Calculated properties

Q: What does rev-vdW-DF2 give for RuCu2O5 in I4mm (-1.6% biaxial strain in the (001) plane)?
A: The out-of-plane strain normal to (001) is 2.280 %.

Task: estimate the PBEsol result for α-alane (AlH3) (15 GPa).
Answer: hole conductivity effective mass (directional harmonic mean) 0.636 mₑ

Q: What does PBEsol give for orthorhombic BaAg2SiO3Se in Cmm2 ((100) plane strained biaxially by +1%)?
A: The calculated direct band gap is 0.453 eV.

Task: estimate the HSE06+D3 result for rhombohedral La2GeCl2 in R-3m ((0001) plane strained biaxially by +2.4%).
Answer: calculated E_g 0.9 eV

Task: estimate the HSE06 result for tetragonal Hf2TaGe2 in P4/mbm.
Answer: mean atomic volume 18 Å³/atom

Task: estimate the AM05 result for MoRu2Ni in P4/mmm (+1.6% uniaxial strain along [100], other dimensions held).
Answer: N(E) within ~0.2 eV of E_F 0.700 states/eV per atom, average Fermi velocity 4.407 10⁵ m/s, energy difference ΔE with respect to the unstrained lattice 4.776 meV atom⁻¹ and uniaxial stress (tension positive) 7.311 GPa

Task: estimate the PET-OMAD-S (machine-learned potential) result for hexagonal ZrScB4 in P6/mmm.
Answer: mean atomic volume 10 Å³/atom

Q: What does PET-OMat-S (machine-learned potential) give for hexagonal TaZnPd6 in P-6m2?
A: The Voigt–Reuss–Hill shear modulus is 52.17 GPa, the isotropic Young's modulus in the Voigt–Reuss–Hill (VRH) scheme is 142.8 GPa, the C11 is 260.1 GPa, the C12 is 135.6 GPa, the C13 is 135.6 GPa and the C33 is 300.1 GPa.

Q: What does SCAN give for rhombohedral CaSc2FeS6 in R-3 (remark: doubtful: it includes the strain energy of another functional's geometry)?
A: The formation energy is -1.5 eV/atom.

Q: What does SevenNet-0 (machine-learned potential) give for ScHOSe in P21/m?
A: The bulk elastic modulus is 82 GPa.

Q: What does PET-OMAD-S (machine-learned potential) give for Nb2MoWS10 in P-4m2 (remark: without LO-TO splitting)?
A: The highest optical phonon frequency at Γ is 504 cm^-1.

Task: estimate the HISS result for monoclinic Sn3HfSSe7 in Cm.
Answer: calculated direct band gap 1.185 eV

Q: What does r2SCAN+D3(BJ) give for tetragonal CaPt2ZnSi in P4/nmm?
A: The N(E) within ~0.2 eV of E_F is 0.425 states/eV per atom.

Q: What does vdW-DF2 give for orthorhombic Mn2Ni5Si in Pbam (remark: doubtful: it includes the strain energy of another functional's geometry)?
A: The formation energy is -0.1 eV/atom.

Task: estimate the r²SCAN result for Fe2Rh5Ni in I4/mmm (remark: doubtful).
Answer: N(E) within ~0.4 eV of E_F 1.054 states/eV per atom and maximum spin magnetic moment on a single atom 3.274 Bohr magnetons

Q: What does r²SCAN give for hexagonal Y3Sc3RhPbSi in P-6 ((0001) plane strained biaxially by -2.4%)?
A: The cell parameter a is 7.514 Å, the c-axis length is 4.332 Å, the D_calc is 5.799 g cm⁻³, the nearest-neighbor distance averaged over all atoms is 2.921 Å, the minimum first-shell distance around Sc is 2.798 Å and the longest Sc–neighbour distance in the first coordination sphere is 3.550 Å.